DFT results

ordered Pd₂In₀.₅Ga₀.₅Al₂ (space group #12) by PET-OMat-S (machine-learned potential) → bulk elastic modulus 113 GPa
ZrTa₃Cr₈ (space group #115) by PET-OMat-S (machine-learned potential) → bulk elastic modulus 227 GPa
TaTiW2 (space group Fm-3m) by hybrid DFT (HSE06) → bulk elastic modulus 229 GPa
PdSiS3 (space group C2/m) by rVV10 → bulk elastic modulus 30 GPa
Cu₂HgBrCl₂I (space group #1) by DFT (PBEsol) → bulk elastic modulus 20 GPa
PbSiCSn (space group #160) by DFT (PBEsol) → bulk elastic modulus 57 GPa
PtZn3 (space group P63/mmc) by DFT (PBEsol) → bulk elastic modulus 149 GPa
In₅Ga₂N₇ (space group #119) by DFT (PBEsol) → bulk elastic modulus 147 GPa
SrAg₂PbCl₆ (space group #148) by DFT (PBEsol) → bulk elastic modulus 25 GPa
ScSbSe3 (space group P21/m) by DFT (r2SCAN) → bulk elastic modulus 23 GPa
W₄Mo₂C₃Si₃ (space group #156) by PET-MAD-S 1.6 (machine-learned potential) → bulk elastic modulus 254 GPa
ZnGa2SnAs4 (space group I-42m) by PET-MAD-S 1.6 (machine-learned potential) → bulk elastic modulus 60 GPa
Cu₃AgIn₂ (space group #1) by DFT (PBEsol) → bulk elastic modulus 105 GPa
ZrRuIrAl (space group #216) by rev-vdW-DF2 → bulk elastic modulus 212 GPa
NbNi₆Al (space group #187) by DFT (PBEsol) → bulk elastic modulus 220 GPa
Ga₃Al₂Bi₃Sb₂ (space group #5) by PET-OMat-S (machine-learned potential) → bulk elastic modulus 40 GPa
LaZnGa₂ (space group #123) by DFT (PBEsol) → bulk elastic modulus 65 GPa
HfPdAgCd (space group #216) by DFT (PBEsol) → bulk elastic modulus 142 GPa
ZnPbP₂ (space group #122) by PET-MAD-S 1.6 (machine-learned potential) → bulk elastic modulus 64 GPa
Ti₃TaNb₂Mo₃Al₃ (space group #35) by hybrid DFT (HSE06) → bulk elastic modulus 167 GPa
GaSnIO6 (space group P312) by DFT (PBEsol) → bulk elastic modulus 100 GPa
Pb2SiGe5 (space group Cm) by PET-OMAD-S (machine-learned potential) → bulk elastic modulus 51 GPa
ordered InSi₀.₅Ge₀.₅O₃ (space group #157) by hybrid DFT (HSE06) → bulk elastic modulus 122 GPa
MgSnAsP (space group #24) by DFT (PBEsol) → bulk elastic modulus 55 GPa
Ba3SeO6 (space group R-3) by DFT (PBEsol) → bulk elastic modulus 106 GPa
CsCaCO₃F (space group #187) by SevenNet-0 (machine-learned potential) → bulk elastic modulus 47 GPa
MgSnP2O8 (space group C2/m) by SevenNet-0 (machine-learned potential) → bulk elastic modulus 72 GPa
Ca₃Nb₂O₈ (space group #12) by DFT (PBEsol) → bulk elastic modulus 90 GPa
TiMo2SiC2 (space group P63/mmc) by PET-OMAD-S (machine-learned potential) → bulk elastic modulus 235 GPa
Hf₃NbC₂N₂ (space group #99) by DFT (PBEsol) → bulk elastic modulus 274 GPa
Ga₂BAlN₃As (space group #6) by DFT (PBEsol) → bulk elastic modulus 165 GPa
Hf3VC2Si2 (space group P3m1) by DFT (PBEsol) → bulk elastic modulus 180 GPa